| formula | space group | system | functional | nearest Cl–Ni separation [Å] | nearest Cl–Si separation [Å] | d(Cl–V_Ni) with the vacancy at the nearest ideal Ni site [Å] | Cl hop length [Å] |
|---|---|---|---|---|---|---|---|
| orthorhombic Ni2Si | #62 | interstitial Cl diffusion, at the energy maximum along the 3D migration pathway, 5 Ni and 2 Si around Cl, host Ni pushed off regular sites | r²SCAN | 2.04 | 2.39 | 1.44 | 1.64 |